{"compound": "GaN", "space_group": "#186", "system": "ordered substitutional alloy with Sc occupying 1/4 of the Ga sites, hexagonal wurtzite, P3m1-symmetric Ga3ScN4 cell with no net charge, containing pure Sc (0001) atomic layers, stretched along [0001], free of lateral and shear stress", "method": "HSE06 on r²SCAN geometries", "remark": "on a coarse k-mesh that may miss the band edges", "HOMO–LUMO gap at the maximum r2SCAN stress (zero if the dopant introduces carriers) [eV]": 2.11}
{"compound": "GaAs", "space_group": "#216", "system": "under [221] uniaxial tensile stress", "method": "HSE06 on r²SCAN geometries", "remark": "on a coarse k-mesh that may miss the band edges", "Eg at σ_max(r2SCAN) [eV]": 0.51}
{"compound": "Si", "space_group": "#227", "system": "ordered substitutional alloy with Sn occupying 1/16 of the Si sites, Si15Sn (F-43m), uncharged cell, pure shear stress on (111) along [11-2], other stresses zero", "method": "HSE06 on r²SCAN geometries", "remark": "on a coarse k-mesh that may miss the band edges", "HOMO–LUMO gap at the maximum r2SCAN stress (zero if the dopant introduces carriers) [eV]": 0.00}
{"compound": "SiC", "space_group": "#216", "system": "(111) cleavage, interlayer spacing 1.89 Å at the cut, Si termination on one face and C on the other", "method": "r2SCAN", "remark": "on a k-mesh that may miss the band edges", "calculated band gap at a rigid opening of 0.15 Å [eV]": 1.57, "calculated band gap at a rigid opening of 0.3 Å [eV]": 1.27, "calculated band gap at a rigid opening of 0.45 Å [eV]": 0.98, "calculated band gap at a rigid opening of 0.51 Å [eV]": 0.88, "calculated band gap at a rigid opening of 0.6 Å [eV]": 0.76, "calculated band gap at a rigid opening of 0.8 Å [eV]": 0.55}
{"compound": "NbLiO3", "space_group": "#161", "system": "LiNbO3-type crystal, [2-1-10] compressive loading, cell otherwise free to relax", "method": "r2SCAN", "remark": "on a k-mesh that may miss the band edges", "calculated band-gap energy at 0% strain in compression [eV]": 4.00, "calculated band-gap energy at 0.8% strain in compression [eV]": 4.00, "calculated band-gap energy at 2% strain in compression [eV]": 3.98, "calculated band-gap energy at 4% strain in compression [eV]": 3.91, "calculated band-gap energy at 6% strain in compression [eV]": 3.83, "calculated band-gap energy at 8% strain in compression [eV]": 3.73}
{"compound": "InP", "space_group": "#216", "system": "ordered substitutional alloy with Ga occupying 1/4 of the In sites, In3GaP4 (P-43m), uncharged cell, pure shear stress on (111) along [11-2], other stresses zero", "method": "HSE06 on r²SCAN geometries", "remark": "on a coarse k-mesh that may miss the band edges", "HOMO–LUMO gap at the maximum r2SCAN stress (zero if the dopant introduces carriers) [eV]": 0.40}
{"compound": "AlN", "space_group": "#186", "system": "hexagonal wurtzite, tensile loading parallel to [2-1-10], cell otherwise free to deform", "method": "r2SCAN", "remark": "on a coarse k-mesh that may miss the band edges", "Eg at σ_max(r2SCAN) [eV]": 3.68}
{"compound": "free-standing monolayer WS2 (2H) under 2% biaxial tension", "method": "HSE06", "calculated band gap, Eg [eV]": 1.87}
{"compound": "the Σ59 (7-13)[11-2] symmetric tilt grain boundary in rock-salt MgO", "method": "HSE06", "remark": "from thin grains and few k-points, so it can be tenths of an eV off; the two grains' band edges are offset, which narrows the gap", "calculated band gap Eg [eV]": 4.87, "energy of the highest occupied state relative to the bulk valence-band top [eV]": 0.05, "energy of the lowest empty state relative to the bulk conduction-band edge [eV]": -1.43}
{"compound": "SiO2", "space_group": "#152", "system": "α-quartz structure, uniaxial tension along [2-1-10], all other stress components relaxed", "method": "r2SCAN", "remark": "on a k-mesh that may miss the band edges; past the peak, where the crystal may have given way; past the first instability in r2SCAN", "calculated energy gap Eg at tensile strain ε = 36.9% [eV]": 2.88}
{"compound": "Ge", "space_group": "Fd-3m", "system": "in tension along [221], other stresses relaxed", "method": "HSE06 on r²SCAN geometries", "remark": "on a coarse k-mesh that may miss the band edges", "Eg at σ_max(r2SCAN) [eV]": 0.00}
{"compound": "ZnO", "space_group": "P63mc", "system": "wurtzite structure, in shear on (10-10) along [0001], other stresses relaxed", "method": "HSE06 on r²SCAN geometries", "remark": "past the first instability in r2SCAN; on a coarse k-mesh that may miss the band edges", "Eg at σ_max(r2SCAN) [eV]": 2.13}